{"compound": "K2TiTeO6(11-20)", "space_group": "R3, rhombohedral", "method": "HSE06, as a correction to r2SCAN+rVV10", "remark": "a learned potential puts a cut that couldn't be used 0.24 J/m² lower", "HSE06 ionization potential [eV]": 7.57, "HSE06 electron affinity [eV]": 3.39}
{"compound": "CaNiSi2O6(010)", "space_group": "C2/c, monoclinic", "method": "HSE06, as a correction to r2SCAN+U+rVV10", "remark": "about 0.9 eV more on a face of like energy", "HSE06 ionization potential [eV]": 7.81, "HSE06 electron affinity of the most stable surface [eV]": 1.79}
{"compound": "RbTaSBr4", "space_group": "C2", "system": "(100) surface", "method": "HSE06, as a correction to r2SCAN+rVV10", "HSE06 ionization potential [eV]": 7.39, "HSE06 electron affinity [eV]": 4.52}
{"compound": "La2ZrO5(101)", "space_group": "Pnma, orthorhombic", "method": "HSE06, as a correction to r2SCAN+rVV10", "HSE06 ionization potential [eV]": 6.22, "HSE06 electron affinity of the most stable surface [eV]": 1.02}